parallel bilayer BN on the sliding pathway with initial state Ab Bc and final state Ab Ca, in-plane lattice strained -4% along both axes, site letters run upward, cations lowercase and anions uppercase / r²SCAN+rVV10 (remark: not checked against measurements) / peak interlayer shear stress τ_max: 276 MPa / monolayer C11^2D: 390.6 N/m / monolayer C12^2D: 124.5 N/m